Calculated properties

At the AM05 level, a neutral missing As atom (next to 4 In) in orthorhombic In7AlP4As4 (space group Cmm2, #35) (32-atom cell, μ_i = μ_i(pure element)) (remark: doubtful: it includes the strain energy of another functional's geometry) shows an E_form of 2.5 eV.